DFT results

crystal, symmetry, case, theory, EA [eV]
HgBi2(11-20) surface, P-3m1, 9.0-Å-thick slab, LDA, 4.0